Calculated properties

an O vacancy in amorphous In-Hf oxide (In:Hf = 5:1) by HISS (remark: a learned potential made the glass; not checked against measurements) => standard deviation over sites of the lowest single-hop barrier (charge +2, the vacancy moves) 0.39 eV
Cl_O defect in a-In-Ga-Zn-O with a cation ratio of In:Ga:Zn = 5:1:3 by DFT (r2SCAN) (remark: a learned potential made the glass; not checked against measurements; a lower hop is often missed; one hop doesn't show how mobile it is) => standard deviation over sites of the lowest single-hop barrier (charge +1, Cl moves to another place) 0.63 eV